Computed values

Formula & Symmetry & System & Method & Remark & Result \\
\hline
AuCoFe$_2$ & Pmmm & (110) face, 4.3 Å film & DFT-PBE & doubtful & spin polarization around the Fermi energy -68.61 % \\
CeOPRu & P4/nmm & (100) face, 6.0 Å film & DFT-PBEsol & - & spin polarization around the Fermi energy 60.19 %; largest local spin magnetic moment μ$_{spin}$ 0.418 μ_B \\
CoAl & R-3m & (10-11) surface, 4.7 Å film & DFT-PBE & doubtful & spin polarization around the Fermi energy -22.40 % \\
Fe & - & (001) film, about 8 Å thick, with Ni for the outermost Fe & DFT (LDA) & - & spin polarization around the Fermi energy -2.88 %; largest local spin magnetic moment μ$_{spin}$ 2.189 μ_B \\
Ni$_2$Pt & I4/mmm & - & DFT (LDA) & doubtful & spin polarization around the Fermi energy -50.01 % \\
Fe$_4$Ni & Fmmm & (010) face, 7.8 Å film & DFT-PBEsol & doubtful & spin polarization around the Fermi energy -19.22 % \\
FeB-type manganese monoboride & - & (001) face, 8.1 Å film & DFT-PBEsol & - & spin polarization around the Fermi energy 32.48 %; largest local spin magnetic moment μ$_{spin}$ 2.161 μ_B \\
FeI$_2$ (iron diiodide) & - & Ga atom occupying a Fe lattice site in a sheet, under +0.5% of biaxial strain in its plane, 25% Ga & DFT (r2SCAN) & not the ground state & spin polarization around the Fermi energy -58.34 %; total spin moment m$_s$ of the cell 11.16 μ_B; largest local spin magnetic moment μ$_{spin}$ 3.447 μ_B \\
HfN$_3$VZr & P3m1 & Ti atom occupying a Zr lattice site, 1 in 4 & vdW-DF-cx & - & spin polarization around the Fermi energy 2.12 %; total spin moment m$_s$ of the cell 0.465 μ_B; largest local spin magnetic moment μ$_{spin}$ 0.762 μ_B \\
half-Heusler MnNiSb & F$\bar{4}$3m & (110) face, 4.2 Å film & DFT-PBE & doubtful: the average over energy may be far from the value at the Fermi level itself, and can even change the other way & spin polarization around the Fermi energy 66.17 % \\
rhombohedral Co$_{17}$Th$_2$ & - & neutral Co vacancy defect (site 4 of 4), 38-atom cell & DFT (r2SCAN) & - & spin polarization around the Fermi energy -66.40 %; largest local spin magnetic moment μ$_{spin}$ 1.916 μ_B \\
VSnS2Se2 & Pm & sheet, 2 layers & DFT (LDA) & doubtful: differences from other cells or methods may come from unequal k-meshes, smearings or other settings & spin polarization around the Fermi energy 14.04 %; largest local spin magnetic moment μ$_{spin}$ 0.464 μ_B \\
Al$_2$CoIr & P4/mmm & Ga atom occupying an Al lattice site, 25% Ga & DFT-PBE & - & spin polarization around the Fermi energy 13.66 %; total spin moment m$_s$ of the cell 0.470 μ_B; largest local spin magnetic moment μ$_{spin}$ 0.301 μ_B \\
L10 iron platinum & P4/mmm & (110) face, 7.6 Å film & LDA (VWN) & doubtful & spin polarization around the Fermi energy -49.69 % \\
Co$_3$Ge$_2$SiTa$_3$ & P$\bar{6}$2m & - & revPBE & - & spin polarization around the Fermi energy -4.79 %; largest local spin magnetic moment μ$_{spin}$ 0.336 μ_B \\
Heusler Co$_2$MnSi & - & - & PW91 & doubtful: the average over energy may be far from the value at the Fermi level itself, and can even change the other way & spin polarization around the Fermi energy 51.06 % \\
C14 Laves phase TiFe2 & P63/mmc & (10-10) surface, 4.0 Å film & DFT (LDA) & - & spin polarization around the Fermi energy -28.00 %; largest local spin magnetic moment μ$_{spin}$ 1.914 μ_B \\
Co2CrSi & Fm-3m & Ga substituting for Si, 1 in 8 & DFT (r2SCAN) & doubtful: the average over energy may be far from the value at the Fermi level itself, and can even change the other way & spin polarization around the Fermi energy 96.17 % \\
L12 MnPt$_3$ & Pm$\bar{3}$m & (111) face, 11.2 Å film & DFT (r2SCAN) & - & spin polarization around the Fermi energy 17.01 %; largest local spin magnetic moment μ$_{spin}$ 4.197 μ_B \\
RbFe2As2 & I4/mmm & (101) surface, 3.6 Å film & DFT-PBEsol & doubtful & spin polarization around the Fermi energy -72.40 % \\
FeSi & P63/mmc & - & DFT-PBE & doubtful & spin polarization around the Fermi energy -10.33 % \\
CoCu & P$\bar{6}$m2 & (11$\bar{2}$0) face, 4.9 Å film & DFT-PBEsol & doubtful & spin polarization around the Fermi energy -65.28 % \\
Mn$_3$Si (trimanganese silicide) & Fm$\bar{3}$m & (110) face, 7.9 Å film & RPBE & - & spin polarization around the Fermi energy 11.89 % \\
CrMnSb2 & Pnnm & V substituting for Cr, 25% V & BLYP & doubtful: the average over energy may be far from the value at the Fermi level itself, and can even change the other way & spin polarization around the Fermi energy -3.00 % \\
inverse Heusler CoMn$_2$Si & F$\bar{4}$3m & neutral Co vacancy defect, 32-atom cell & DFT-PBEsol & doubtful: the average over energy may be far from the value at the Fermi level itself, and can even change the other way & spin polarization around the Fermi energy 67.13 % \\
O3-NaTiO2 & R-3m & Co substituting for Ti, 1 in 7 & DFT-PBE & doubtful & spin polarization around the Fermi energy 56.17 %; total spin moment m$_s$ of the cell 5.995 μ_B; largest local spin magnetic moment μ$_{spin}$ 2.044 μ_B \\
CoCr & - & thin film exposing the (110) face, about 9 Å thick ({100} on the underlying cubic axes), with Nb for the outermost Cr & DFT-PBE & doubtful & spin polarization around the Fermi energy 12.58 % \\
O$_7$RuSr$_3$V & I4mm & neutral vanadium self-interstitial, 24-atom cell & DFT-PBE & - & spin polarization around the Fermi energy 67.53 % \\
Al$_2$CoCu & P4/mmm & (110) face, 10.1 Å film & DFT-PBEsol & doubtful & spin polarization around the Fermi energy -16.72 % \\
Co$_3$Fe$_2$Ni$_3$ & P$\bar{4}$m2 & - & DFT-PBEsol & doubtful: the average over energy may be far from the value at the Fermi level itself, and can even change the other way & spin polarization around the Fermi energy -41.17 % \\
B2 CoFe & Pm$\bar{3}$m & (110) face, 5.9 Å film & DFT (LDA) & doubtful & spin polarization around the Fermi energy -56.79 % \\
CeAgSb2 & P4/nmm & (100) surface, 4.4 Å film & DFT (r2SCAN) & doubtful & spin polarization around the Fermi energy 7.43 % \\